Crystal, System, Functional, Remark, Result
amorphous In-Zn oxide (In:Zn = 1:1), "O atom (bonded to 2 In and 2 Zn; 3.00 Å from the defect) at interstitial H (charge -1; as H on metal; nearest metals Zn at 1.7 Å, In at 1.9 Å, Zn at 2.5 Å, Zn at 3.2 Å and In at 3.3 Å)", DFT (r2SCAN), such values missed their lab check; a learned potential made the glass; usually not the lowest form at this charge, C_Q(¹⁷O) 2.80 MHz; electric-field-gradient (EFG) asymmetry η 0.24
amorphous In-Ga-Zn-O (In:Ga:Zn = 1:1:4), "O atom (bonded to 1 In, 1 Ga and 2 Zn; 2.88 Å from the defect) at an O vacancy holding two H (charge +2; as one H on metal and a hydroxyl; the missing O was bonded to 1 Ga and 2 Zn; nearest metals Ga at 1.8 Å, Zn at 1.9 Å, Zn at 2.9 Å, Ga at 3.3 Å and Zn at 3.4 Å)", LAK on r2SCAN geometries, such values missed their lab check; a learned potential made the glass, C_Q(¹⁷O) 1.91 MHz
amorphous In-Ga-Zn oxide (In:Ga:Zn = 1:2:1), "O atom (bonded to 1 Ga and 2 Zn; 2.47 Å from the defect) at an O vacancy holding two H (charge +2; as one H on metal and a hydroxyl; the missing O was bonded to 1 In, 2 Ga and 1 Zn; nearest metals Ga at 1.7 Å, Ga at 2.2 Å, In at 2.4 Å, Zn at 2.5 Å and Zn at 3.6 Å)", HSE06 on r2SCAN geometries, such values missed their lab check; a learned potential made the glass, C_Q(¹⁷O) 4.32 MHz
low-density non-crystalline InGaZnO4 (mass density 5.24 g/cm³), "O atom (bonded to 1 In and 2 Ga at 1.85 to 2.18 Å), melt-quench model no. 5, without defects", HSE06 on r2SCAN geometries, "such values missed their lab check; a learned potential made the glass; the sign means little, as η is near 1", C_Q(¹⁷O) 5.35 MHz
amorphous In-Ga-Zn-O (In:Ga:Zn = 4:2:3), "O atom (bonded to 2 In and 1 Ga; 3.95 Å from the defect) at interstitial H (charge -1; as a hydroxyl; nearest metals Zn at 2.3 Å, Ga at 2.5 Å, Zn at 2.6 Å, In at 2.8 Å and Zn at 2.9 Å)", LAK on r2SCAN geometries, "such values missed their lab check; a learned potential made the glass; it may ionize in a larger cell; metals trap two of the electrons, and in HSE06 such forms are almost never as stable as charge +1; includes a lasting rearrangement of the glass", C_Q(¹⁷O) 4.93 MHz
amorphous In-Ga-Zn-O (In:Ga:Zn = 3:2:1), "O atom (bonded to 3 In and 1 Ga; 3.94 Å from the defect) at interstitial H (charge +1; as a hydroxyl; nearest metals Ga at 2.4 Å, In at 2.6 Å, Zn at 2.6 Å, Ga at 2.8 Å and In at 3.1 Å)", DFT (r2SCAN), such values missed their lab check; a learned potential made the glass, C_Q(¹⁷O) 2.53 MHz; electric-field-gradient (EFG) asymmetry η 0.86
amorphous In-Ga-Zn-O (In:Ga:Zn = 1:3:6), "O atom (bonded to 1 In, 1 Ga and 1 Zn at 1.85 to 2.12 Å), melt-quench model no. 3, without defects", r2SCAN with semicore states, such values missed their lab check; a learned potential made the glass, C_Q(¹⁷O) 5.68 MHz
amorphous In-Ga oxide (In:Ga = 1:1), "O atom (bonded to 2 In and 1 Ga at 1.89 to 2.14 Å), defect-free, quenched sample 4", LAK on r2SCAN geometries, such values missed their lab check; a learned potential made the glass, C_Q(¹⁷O) 4.41 MHz
amorphous In2O3, "O atom (bonded to 3 In at 2.06 to 2.17 Å), defect-free, quenched sample 4", HSE06 on r2SCAN geometries, such values missed their lab check; a learned potential made the glass, C_Q(¹⁷O) 3.94 MHz
amorphous GaZnO_x (Ga/Zn = 1/1), "O atom (bonded to 2 Ga and 1 Zn; 3.69 Å from the defect) at interstitial H (charge -1; as H on metal; nearest metals Zn at 1.6 Å, Ga at 2.2 Å, Ga at 2.4 Å, Ga at 2.9 Å and Ga at 3.0 Å)", DFT (r2SCAN), such values missed their lab check; a learned potential made the glass; usually not the lowest form at this charge, C_Q(¹⁷O) 5.08 MHz; electric-field-gradient (EFG) asymmetry η 0.55
non-crystalline Ga2O3, "O atom (bonded to 3 Ga; 2.92 Å from the defect) at an O vacancy holding one H (charge +1; as H on metal; the missing O was bonded to 3 Ga; nearest metals Ga at 1.8 Å, Ga at 2.0 Å, Ga at 2.3 Å, Ga at 3.1 Å and Ga at 3.2 Å)", DFT (r2SCAN), such values missed their lab check; a learned potential made the glass, C_Q(¹⁷O) 5.49 MHz; electric-field-gradient (EFG) asymmetry η 0.07
amorphous In-Ga-Zn oxide (In:Ga:Zn = 3:1:1), "O atom (bonded to 2 In and 2 Zn; to 2 In and 1 Zn without the defect; 3.25 Å from the defect) at an O vacancy holding one H (charge -1; as H on metal; the missing O was bonded to 2 In and 1 Zn; nearest metals In at 1.6 Å, In at 2.1 Å, In at 2.2 Å, Zn at 2.6 Å and Zn at 3.1 Å)", HSE06 on r2SCAN geometries, "such values missed their lab check; a learned potential made the glass; it may ionize in a larger cell; metals trap two of the electrons, and in HSE06 such forms are almost never as stable as charge +1", C_Q(¹⁷O) 2.23 MHz
amorphous In-Ga-Zn oxide (In:Ga:Zn = 1:3:2), "O atom (bonded to 1 In and 3 Zn; 3.34 Å from the defect) at interstitial H (charge -1; as H on metal; nearest metals Zn at 1.7 Å, In at 1.8 Å, Ga at 2.8 Å, In at 3.2 Å and Zn at 3.2 Å)", DFT (r2SCAN), such values missed their lab check; a learned potential made the glass; the structure isn't a minimum in HSE06; usually not the lowest form at this charge, C_Q(¹⁷O) 1.74 MHz; electric-field-gradient (EFG) asymmetry η 0.80
amorphous In-Ga-Zn oxide (In:Ga:Zn = 4:1:1), "O atom (bonded to 4 In; 3.93 Å from the defect) at interstitial H (charge -1; as H on metal; nearest metals In at 1.9 Å, In at 2.1 Å, In at 2.9 Å, In at 3.0 Å and Zn at 3.4 Å)", LAK on r2SCAN geometries, such values missed their lab check; a learned potential made the glass; usually not the lowest form at this charge, C_Q(¹⁷O) -2.57 MHz
amorphous In-Ga-Zn-O (In:Ga:Zn = 3:1:2), "O atom (bonded to 4 In; 3.47 Å from the defect) at an O vacancy holding two H (charge +2; as one H on metal and a hydroxyl; the missing O was bonded to 1 In, 1 Ga and 2 Zn; nearest metals Zn at 1.7 Å, Ga at 2.0 Å, Zn at 2.1 Å, In at 3.0 Å and Ga at 3.4 Å)", DFT (r2SCAN), such values missed their lab check; a learned potential made the glass; includes a lasting rearrangement of the glass, C_Q(¹⁷O) 2.42 MHz; electric-field-gradient (EFG) asymmetry η 0.18
amorphous In-Ga-Zn-O (In:Ga:Zn = 1:1:2), "O atom (bonded to 2 Ga and 1 Zn; 2.62 Å from the defect) at interstitial H (charge -1; as a hydroxyl; nearest metals Zn at 2.5 Å, Zn at 2.6 Å, Ga at 2.9 Å, In at 3.4 Å and Ga at 3.5 Å)", DFT (r2SCAN), "such values missed their lab check; a learned potential made the glass; metals trap two of the electrons, and in HSE06 such forms are almost never as stable as charge +1", C_Q(¹⁷O) -4.28 MHz; electric-field-gradient (EFG) asymmetry η 0.52
amorphous GaZnO_x (Ga/Zn = 1/5), "O atom (bonded to 4 Zn; 2.65 Å from the defect) at interstitial H (charge +1; as a hydroxyl; nearest metals Zn at 2.4 Å, Zn at 2.6 Å, Zn at 2.6 Å, Zn at 3.0 Å and Ga at 3.0 Å)", HSE06 on r2SCAN geometries, such values missed their lab check; a learned potential made the glass, C_Q(¹⁷O) 3.27 MHz
amorphous InZnO_x (In/Zn = 1/3), "O atom (neighbours In at 2.04 Å (which has 4 O), Zn at 2.13 Å (5 O), Zn at 2.14 Å (5 O), Zn at 2.15 Å (4 O); 2.78 Å from the defect) at an O vacancy holding one H (charge +1; as H on metal; the missing O was bonded to 1 In and 3 Zn; nearest metals In at 1.9 Å, Zn at 2.0 Å, Zn at 2.0 Å, Zn at 2.3 Å and Zn at 3.4 Å)", HSE06 on r2SCAN geometries, such values missed their lab check; a learned potential made the glass; includes a lasting rearrangement of the glass, C_Q(¹⁷O) 3.24 MHz; electric-field-gradient (EFG) asymmetry η 0.78
amorphous In-Ga-Zn-O (In:Ga:Zn = 5:1:3), "O atom (bonded to 1 In, 1 Ga and 2 Zn; 3.79 Å from the defect) at interstitial H (charge -1; as a hydroxyl; nearest metals Ga at 2.4 Å, In at 2.4 Å, In at 2.7 Å, Ga at 2.9 Å and In at 2.9 Å)", DFT (r2SCAN), "such values missed their lab check; a learned potential made the glass; the structure isn't a minimum in HSE06; metals trap two of the electrons, and in HSE06 such forms are almost never as stable as charge +1; includes a lasting rearrangement of the glass", C_Q(¹⁷O) 2.57 MHz; electric-field-gradient (EFG) asymmetry η 0.69
amorphous InZnO_x (In/Zn = 1/5), "O atom (bonded to 4 Zn; 3.46 Å from the defect) at an O vacancy (charge +2; the missing O was bonded to 2 In and 2 Zn; nearest metals In at 1.8 Å, Zn at 2.2 Å, Zn at 2.5 Å, In at 2.9 Å and Zn at 3.2 Å)", LAK on r2SCAN geometries, such values missed their lab check; a learned potential made the glass, C_Q(¹⁷O) -2.90 MHz
amorphous InZnO_x (In/Zn = 2/1), "O atom (bonded to 2 In and 2 Zn; 3.99 Å from the defect) at an O vacancy (charge +2; the missing O was bonded to 3 In and 1 Zn; nearest metals Zn at 1.9 Å, In at 2.3 Å, In at 2.6 Å, In at 2.7 Å and In at 3.2 Å)", DFT (r2SCAN), such values missed their lab check; a learned potential made the glass, C_Q(¹⁷O) -2.19 MHz; electric-field-gradient (EFG) asymmetry η 0.35
amorphous In-Ga-Zn-O (In:Ga:Zn = 10:1:1), "O atom (bonded to 2 In, 1 Ga and 1 Zn; 2.78 Å from the defect) at an O vacancy holding two H (charge +2; as one H on metal and a hydroxyl; the missing O was bonded to 3 In and 1 Zn; nearest metals In at 1.9 Å, In at 2.3 Å, Zn at 2.6 Å, In at 2.8 Å and In at 3.4 Å)", DFT (r2SCAN), such values missed their lab check; a learned potential made the glass, C_Q(¹⁷O) -3.16 MHz; electric-field-gradient (EFG) asymmetry η 0.82
amorphous In-Ga-Zn oxide (In:Ga:Zn = 2:1:2), "O atom (bonded to 1 In and 2 Ga at 1.84 to 2.38 Å), defect-free, quenched sample 4", HSE06 on r2SCAN geometries, such values missed their lab check; a learned potential made the glass, C_Q(¹⁷O) 3.22 MHz
amorphous InZnO_x (In/Zn = 5/1), "O atom (bonded to 3 In and 1 Zn; 2.78 Å from the defect) at an O vacancy holding one H (charge +1; as H on metal; the missing O was bonded to 4 In and 1 Zn; nearest metals Zn at 1.9 Å, In at 2.4 Å, In at 2.6 Å, In at 2.8 Å and In at 2.8 Å)", LAK on r2SCAN geometries, such values missed their lab check; a learned potential made the glass, C_Q(¹⁷O) 1.28 MHz
amorphous In-Ga-Zn-O (In:Ga:Zn = 2:2:1), "O atom (bonded to 1 In, 1 Ga and 2 Zn at 1.96 to 2.14 Å), melt-quench model no. 5, without defects", HSE06 on r2SCAN geometries, such values missed their lab check; a learned potential made the glass, C_Q(¹⁷O) 3.30 MHz
amorphous In-Ga oxide (In:Ga = 3:1), "O atom (bonded to 3 In; 3.92 Å from the defect) at interstitial H (charge +1; as a hydroxyl; nearest metals In at 2.4 Å, Ga at 2.7 Å, In at 2.7 Å, In at 2.8 Å and In at 2.9 Å)", DFT (r2SCAN), such values missed their lab check; a learned potential made the glass, C_Q(¹⁷O) 4.08 MHz; electric-field-gradient (EFG) asymmetry η 0.74
amorphous In-Ga-Zn-O (In:Ga:Zn = 2:1:1), "O atom (bonded to 2 In and 1 Ga at 1.86 to 2.40 Å), melt-quench model no. 4, without defects", DFT (r2SCAN), such values missed their lab check; a learned potential made the glass, C_Q(¹⁷O) 5.41 MHz; electric-field-gradient (EFG) asymmetry η 0.75
amorphous In-Ga-Zn-O (In:Ga:Zn = 2:1:3), "O atom (bonded to 1 Ga and 3 Zn; 3.25 Å from the defect) at interstitial H (charge +1; as a hydroxyl; nearest metals Zn at 2.3 Å, In at 2.3 Å, Zn at 2.4 Å, Ga at 2.7 Å and Zn at 3.0 Å)", DFT (r2SCAN), such values missed their lab check; a learned potential made the glass, C_Q(¹⁷O) -1.99 MHz; electric-field-gradient (EFG) asymmetry η 0.36
amorphous In-Ga-Zn oxide (In:Ga:Zn = 5:1:6), "O atom (bonded to 4 Zn at 1.89 to 2.03 Å) (the lower in coupling of 2 such), defect-free, quenched sample 2", HSE06 on r2SCAN geometries, such values missed their lab check; a learned potential made the glass, C_Q(¹⁷O) -1.07 MHz